Q: What does HSE06 hybrid DFT give for CrSbO4 in Cmcm (remark: not the ground state)?
A: The theoretical bandgap is 2.65 eV.